[PBEsol] NiAuBi₃ [P2₁/m]: lowest zone-center optical phonon frequency (negative if imaginary) = 30.57 cm^-1
[HSE06] Cu3Ag [P-6m2]: lowest zone-center optical phonon frequency (negative if imaginary) = 53.90 cm^-1